Computed values

WPd₁₂ in Im3̄ by PET-OMat-S (machine-learned potential) -> VRH shear modulus G 44.06 GPa, polycrystalline Young's modulus (Hill) 120.9 GPa, C11 233.7 GPa, C12 119.1 GPa, C44 36.93 GPa, Poisson's ratio (Hill) 0.372